Computed values

At the r2SCAN level, the (010) surface of Cs2PdSb2 (Cmcm) (22.6 Å film) shows an ionization energy of 2.37 eV.

At the r2SCAN+SOC level, Ba_Sr (next to 4 Ag and 3 Ga) in Sr2AgGa (P2_1/m) (1 in every 16 substituted) (remark: doubtful: it includes the strain energy of another functional's geometry) shows a substitution energy E_sub of 0.05 eV.

At the optB86b-vdW level, the Sc5Ir4Pd (110) surface (P4/mmm) (film thickness 8.9 Å) (remark: doubtful) shows a density of states within about 0.2 eV of the Fermi energy of 0.624 states/eV per atom.

According to r2SCAN-L, Ir4MgCd2Si (Amm2) has a density of states within about 0.4 eV of the Fermi energy of 0.404 states/eV per atom.

At the PBEsol level, ZrCoNi5Si6 (Cmm2) shows an enthalpy of formation of -0.67 eV/atom.

At the HSE06+D3 level, a nanosheet of BiInSb2Se6 (Cm) (2-layer slab) shows a cleaving energy of 0.24 J/m^2.

At the HISS level, the IrPdSi2 (010) surface (P2_1/m) (film thickness 10.5 Å) shows a density of states within about 0.2 eV of the Fermi energy of 0.222 states/eV per atom.

According to GFN1-xTB (tight binding), P_C (next to 4 Si) in ordered Ge1.5Si5.5C (P1) (1 in every 4 substituted) has a density of states within about 0.4 eV of the Fermi energy of 0.178 states/eV per atom.

According to LDA, InAlSe2 (C2/c) has a me* of 0.27 m_e.

At the PET-OMAD-S (machine-learned potential) level, Sn_As (next to 2 Bi and 4 Sb) in BiSbAs2 (Pm) (1 in every 16 substituted) shows a substitution energy E_sub of 0.10 eV.

According to r2SCAN, the ordered Ta1.5Nb0.5Mo (110) surface (P4/mmm) (film thickness 4.5 Å) has a calculated band gap of 0.00 eV.

According to r2SCAN+D3(BJ)-ATM, the (001) surface of RuGa2 (Fddd) (6.5 Å film) has a vacuum work function of 4.38 eV.

At the LDA level, Sc3RuGa2AlZn2 (Amm2) (remark: doubtful: it includes the strain energy of another functional's geometry) shows an enthalpy of formation of -0.51 eV/atom.

According to HISS, a sheet of Sb2Te3 (P-3m1) (3 layers) has a calculated minimum vertical band gap of 0.854 eV.

At the r2SCAN level, the ScZrTiAl (100) surface (P4/nmm) (film thickness 6.2 Å) shows a surface energy of 1.65 J/m^2.

According to r2SCAN, the antiferroelectric sodium cyanide (001) surface (film thickness 14.6 Å) has a surface energy of 0.49 J/m^2.